Within LAK on r2SCAN geometries, a Ga atom (bonded to 4 O at 1.79 to 1.90 Å) in a-InGaZnO4 (cooling rate 3 K/ps) (quenched structure 3, no defects) (remark: such values missed their lab check; a learned potential made the glass) is found to have a C_Q(⁷¹Ga) of 13.4 MHz.